DFT results

Task: estimate the HSE06 on r2SCAN geometries result for a Ga atom (bonded to 5 O; to 4 O without the defect; 2.37 Å from the defect) at interstitial H (charge -1; as a hydroxyl; nearest metals Ga at 2.4 Å, In at 2.7 Å, Ga at 2.7 Å, In at 2.9 Å and Ga at 3.2 Å) in amorphous InGaZnO$_{4}$ quenched at 3 K/ps (remark: such values missed their lab check; a learned potential made the glass; it may ionize in a larger cell; metals trap two of the electrons, and in HSE06 such forms are almost never as stable as charge +1).
Answer: NQCC C_Q for Ga-71 21.1 MHz